DFT results

With DFT (r2SCAN), we obtain for La5Ni2Pd5 (C2/m) an average volume of lanthanum atoms by Bader partitioning of 22.4 Å³, an average volume of nickel atoms by Bader partitioning of 17.6 Å³ and an average volume of palladium atoms by Bader partitioning of 25.7 Å³.
Calculations on RbKUS4 (Cmcm) with r²SCAN+rVV10 yield an average volume of rubidium atoms by Bader partitioning of 28.6 Å³, an average volume of potassium atoms by Bader partitioning of 23.3 Å³, an average volume of uranium atoms by Bader partitioning of 17.1 Å³ and an average volume of sulfur atoms by Bader partitioning of 34.6 Å³.
Calculations on Mg3TeSe2 (Cc) with r²SCAN+rVV10 yield an average volume of magnesium atoms by Bader partitioning of 7.1 Å³, an average volume of tellurium atoms by Bader partitioning of 55.6 Å³ and an average volume of selenium atoms by Bader partitioning of 46.5 Å³.
Calculations on Sn5Se7 (C2/m) with r²SCAN+rVV10 yield an average volume of tin atoms by Bader partitioning of 21.4 Å³ and an average volume of selenium atoms by Bader partitioning of 30.5 Å³.